DFT results

| Crystal | Space group | System | Method | Result |
|---|---|---|---|---|
| ordered Cd₀.₅Zn₀.₅S | P3m1, No. 156 | neutral sulfur vacancy (next to 3 Cd and 1 Zn), 36-atom cell | PBE0@PBE | calculated widest gap near the Fermi level 3.803 eV; calculated gap between filled and empty levels 3.803 eV |
| Ge₂N₂O | Cmc2₁, No. 36 | (110) facet, 14.8 Å film | DFT (PBEsol) | ionization energy 6.62 eV |